First-principles data

formula & symmetry & functional & 300 K effective density of valence-band states N$_V$ [cm⁻³] & ΔE to next VB (same spin) [eV] & magnitude of the VBM offset between spin channels [eV] \\
\hline
Rb$_2$VS$_3$ (rubidium vanadium sulfide) & Cmcm, #63 & r²SCAN+rVV10 & 2.3e+21 & 0.00 & 0.50 \\
KGd(CO$_3$)F$_2$ & Fddd, #70 & r2SCAN & 7.9e+20 & 0.00 & 0.04 \\
CdMnCr$_4$Se$_8$ (cadmium manganese chromium selenide) & F-43m, #216 & r2SCAN & 1.1e+20 & 0.00 & 0.57 \\
VHO & F-43m, #216 & r2SCAN & 6.4e+19 & 0.33 & 1.52 \\
Tl2UBr4F2 & C2/m & r²SCAN+U & 1.9e+20 & 0.15 & 1.02 \\
RbAmI$_6$ (rubidium americium iodide) & P-1, #2 & r²SCAN+rVV10 & 5.3e+19 & 0.04 & 0.28 \\
Cr$_4$O$_3$F$_9$ & P1, #1 & r²SCAN+U & 5.2e+20 & 0.06 & 1.86 \\
Tl$_3$TiCl$_6$ (thallium titanium chloride) & P2$_1$/c, #14 & r²SCAN+U+rVV10 & 2.5e+20 & 0.00 & 1.14 \\
V-Cr-Al compound VCrAl & I4mm, #107 & r2SCAN & 2.5e+20 & 0.44 & 0.33 \\
C$_{16}$H$_{24}$N$_2$NiO$_{14}$S$_2$ & P-1, #2 & r²SCAN+rVV10 & 4.7e+20 & 0.04 & 0.00 \\
La$_5$GdN$_6$ (lanthanum gadolinium nitride) & P1, #1 & r2SCAN & 2.2e+19 & 0.17 & 0.02 \\
Na$_2$Ti$_3$Cl$_8$ (sodium titanium chloride) & C2/m, #12 & r²SCAN+U & 5.3e+20 & 0.03 & 0.10 \\
Rb$_3$KCr$_2$Cl$_9$ (rubidium potassium chromium chloride) & P-3m1, #164 & r²SCAN+U+rVV10 & 4.7e+19 & 1.66 & 2.11 \\
V$_2$MoSe$_4$S$_2$ & P3m1, #156 & r²SCAN+rVV10 & 2.1e+19 & 0.20 & 0.05 \\
KLi$_2$PbF$_8$ (potassium lithium lead fluoride) & P-1, #2 & r2SCAN & 1.4e+21 & 0.23 & 0.40 \\
Tm$_3$U$_2$O$_{10}$ (thulium uranium oxide) & C2/m, #12 & r²SCAN+U & 1e+21 & 1.38 & 1.37 \\